DFT results

[r²SCAN+rVV10] Ir/Ir(111), single adatom at an A-type step with alternating Ir and Al edge atoms (remark: this method missed its lab check on barriers; the adatom is metastable, as it's lower once it enters or rearranges the surface; the added element's arrangement is assumed): activation energy for adatom hopping on the upper terrace = 0.326 eV, energy barrier for hops parallel to the step, at its lower edge = 1.276 eV, E_hop for descent over the step (from the upper edge) = 1.067 eV, Ehrlich–Schwoebel barrier for hopping (step-descent saddle energy minus terrace saddle energy) = 0.063 eV, step-descent barrier by exchange, from the upper step edge = 0.140 eV, ΔE_ES for the exchange mechanism, E_TS(descent) − E_TS(terrace) = -0.864 eV
[RPBE] single Ru adatom at a B step (with a triangular microfacet) of fcc Co(111) (remark: the same calculation in r2SCAN+rVV10 missed its lab check on barriers): activation energy for adatom hopping on the upper terrace = 0.104 eV, energy barrier for hops parallel to the step, at its lower edge = 0.273 eV, E_hop for descent over the step (from the upper edge) = 0.905 eV, Ehrlich–Schwoebel barrier for hopping (step-descent saddle energy minus terrace saddle energy) = 0.837 eV, step-descent barrier by exchange, from the upper step edge = 0.164 eV, ΔE_ES for the exchange mechanism, E_TS(descent) − E_TS(terrace) = 0.096 eV
[r²SCAN+rVV10] single Rh adatom at an Sb-substituted B-type step of Rh(111), with every second edge atom replaced by Sb (remark: this method missed its lab check on barriers; the adatom is metastable, as it's lower once it enters or rearranges the surface; the slab's magnetism may be an artefact; the added element's arrangement is assumed): activation energy for adatom hopping on the upper terrace = 0.202 eV, energy barrier for hops parallel to the step, at its lower edge = 0.631 eV, E_hop for descent over the step (from the upper edge) = 1.019 eV, Ehrlich–Schwoebel barrier for hopping (step-descent saddle energy minus terrace saddle energy) = 0.818 eV, step-descent barrier by exchange, from the upper step edge = 0.622 eV, ΔE_ES for the exchange mechanism, E_TS(descent) − E_TS(terrace) = 0.420 eV
[DFT-PBEsol] Cu/Cu(111), single adatom at an A-type step with alternating Cu and Sn edge atoms (remark: the same calculation in r2SCAN+rVV10 missed its lab check on barriers; the adatom is metastable, as it's lower once it enters or rearranges the surface; the added element's arrangement is assumed): activation energy for adatom hopping on the upper terrace = 0.066 eV, energy barrier for hops parallel to the step, at its lower edge = 0.277 eV, E_hop for descent over the step (from the upper edge) = 0.625 eV, Ehrlich–Schwoebel barrier for hopping (step-descent saddle energy minus terrace saddle energy) = 0.598 eV, step-descent barrier by exchange, from the upper step edge = 0.186 eV, ΔE_ES for the exchange mechanism, E_TS(descent) − E_TS(terrace) = 0.160 eV
[DFT-PBEsol] W monomer at an A step (square microfacet) on Al(111) (remark: the same calculation in r2SCAN+rVV10 missed its lab check on barriers; the search for paths was incomplete; the adatom is metastable, as it's lower once it enters or rearranges the surface; it may sink or react before it hops): activation energy for adatom hopping on the upper terrace = 0.151 eV, energy barrier for hops parallel to the step, at its lower edge = 0.634 eV
[RPBE] single Co atom adsorbed at the B step edge (triangular microfacet) of Pt(111) (remark: the same calculation in r2SCAN+rVV10 missed its lab check on barriers): activation energy for adatom hopping on the upper terrace = 0.206 eV, energy barrier for hops parallel to the step, at its lower edge = 0.203 eV, E_hop for descent over the step (from the upper edge) = 0.414 eV, Ehrlich–Schwoebel barrier for hopping (step-descent saddle energy minus terrace saddle energy) = 0.223 eV, step-descent barrier by exchange, from the upper step edge = 0.472 eV, ΔE_ES for the exchange mechanism, E_TS(descent) − E_TS(terrace) = 0.281 eV
[RPBE] single W adatom at a close-packed step of Mo(110) (remark: the same calculation in r2SCAN+rVV10 missed its lab check on barriers): activation energy for adatom hopping on the upper terrace = 0.703 eV, energy barrier for hops parallel to the step, at its lower edge = 0.706 eV, E_hop for descent over the step (from the upper edge) = 1.706 eV, Ehrlich–Schwoebel barrier for hopping (step-descent saddle energy minus terrace saddle energy) = 1.413 eV, step-descent barrier by exchange, from the upper step edge = 0.663 eV, ΔE_ES for the exchange mechanism, E_TS(descent) − E_TS(terrace) = 0.371 eV
[RPBE] single Pd adatom at a close-packed step of W(110) (remark: the same calculation in r2SCAN+rVV10 missed its lab check on barriers): activation energy for adatom hopping on the upper terrace = 0.443 eV, energy barrier for hops parallel to the step, at its lower edge = 0.281 eV, E_hop for descent over the step (from the upper edge) = 0.620 eV, Ehrlich–Schwoebel barrier for hopping (step-descent saddle energy minus terrace saddle energy) = 0.289 eV
[DFT-PBEsol] a single Ru adatom at an A step (with a square microfacet), with Zn in every third site of its edge, of Ru(0001) (remark: the same calculation in r2SCAN+rVV10 missed its lab check on barriers; the adatom is metastable, as it's lower once it enters or rearranges the surface; the added element's arrangement is assumed): activation energy for adatom hopping on the upper terrace = 0.851 eV, energy barrier for hops parallel to the step, at its lower edge = 1.744 eV, E_hop for descent over the step (from the upper edge) = 1.069 eV, Ehrlich–Schwoebel barrier for hopping (step-descent saddle energy minus terrace saddle energy) = 0.542 eV, step-descent barrier by exchange, from the upper step edge = 0.520 eV, ΔE_ES for the exchange mechanism, E_TS(descent) − E_TS(terrace) = -0.006 eV
[RPBE] one adsorbed Re atom at an A-type step (square, {100}-like step face) on Re(0001) (remark: the same calculation in r2SCAN+rVV10 missed its lab check on barriers): activation energy for adatom hopping on the upper terrace = 0.607 eV, energy barrier for hops parallel to the step, at its lower edge = 1.069 eV, E_hop for descent over the step (from the upper edge) = 1.381 eV, Ehrlich–Schwoebel barrier for hopping (step-descent saddle energy minus terrace saddle energy) = 0.704 eV, step-descent barrier by exchange, from the upper step edge = 0.869 eV, ΔE_ES for the exchange mechanism, E_TS(descent) − E_TS(terrace) = 0.192 eV